Crystal  Case  Method  Cu 2p3/2 core-level binding energy (CLBE, Fermi-level reference, aligned to one measured peak) [eV]  Cu 2p3/2 core-level shift with respect to the substrate line [eV]
bare Cu(100)  surface Cu atom (bonded to 8 Cu, and to O of the adsorbate; 0.1 Å above the adsorbate-free surface's top heavy atom; one of 4 alike) beside intact adsorbed OH, coverage 0.99 per nm²  RPBE ΔSCF on r2SCAN+rVV10 geometries  932.38  -0.43